Calculated properties

vdW-DF-C09 predicts that a (110)-oriented tetragonal ReGaSi surface [P4/nmm] (6.7 Å thick layer) (remark: doubtful) has a work function of 4.27 eV.
hybrid DFT (HSE06) gives the (11-20) surface of BaSrAu4 [P6/mmm] (9.5 Å film) (remark: doubtful) a work function of 3.20 eV.
DFT (PBEsol) gives a (11-20)-oriented rhombohedral In<sub>3</sub>GaTe<sub>4</sub> surface [R-3m] (8.6 Å thick layer) a work function of 4.56 eV.
DFT-LDA gives the (11-20) surface of Zr4RuAlC2 [P-6m2] (4.9 Å film) a work function of 3.27 eV.